{"compound": "gas-phase ion-pair formation e⁻ + Sn(OH)(dmamp) → Sn(dmamp)⁺ + OH⁻ + e⁻", "system": "dmamp: 1-dimethylamino-2-methyl-2-propoxo", "method": "ωB97M-V//ωB97X-D3(BJ)", "remark": "not checked against measurements", "thermochemical threshold energy at 0 K [eV]": 7.82}
{"compound": "In-Ga-Zn oxide (amorphous, 3:1:2 metal atomic ratio)", "system": "O atom (bonded to 2 In and 1 Ga; 3.20 Å from the defect) at an O vacancy (charge +2; the missing O was bonded to 3 In and 1 Zn; nearest metals In at 2.4 Å, In at 2.5 Å, In at 2.6 Å, Zn at 2.8 Å and In at 3.5 Å)", "method": "LAK on r2SCAN geometries", "remark": "such values missed their lab check; a learned potential made the glass", "quadrupole coupling C_Q of ¹⁷O [MHz]": 4.79}
{"compound": "a-SiO2 slab with 4.1 surface OH per nm²", "system": "reaction O-H* + Hf(OtBu)4 → O-Hf(OtBu)3* + tBuOH (Hf(OtBu)4 = tetrakis(tert-butoxo)hafnium) at a full inhibitor layer of acetic acid (bound by AcOH + OH* → C2H3O2* + H2O; 3.4 per nm²), less one molecule per cell,, 1.45 nm² periodic slab, gas held at 10 Pa", "method": "transition-state theory on optB88-vdW//r2SCAN+rVV10", "remark": "not checked against measurements; one patch of a glass that a learned potential made; the separated products may be too high; the slab has a lower form; with estimated vibrations", "Arrhenius activation energy of desorption of the gaseous product (250 °C) [eV]": 0.66, "log10 of the rate constant of desorption of the gaseous product in s⁻¹ (250 °C)": 9.1}
{"compound": "SiO2/Si0.75Ge0.25(001) strained to Si", "system": "Si dangling bond (backed by two Si and one Ge, a model of the Pb1 centre) near the interface, 1.0 Å into the Si0.75Ge0.25 from interface 1, total charge 0, reaction: Si-H + H2O → Si-OH + H2", "method": "HSE06", "remark": "one path at one site in one model; the products have a lower arrangement; not checked against measurements", "energy of the final state relative to the neutral passivated site alone and H2O in the gas [eV]": 0.67}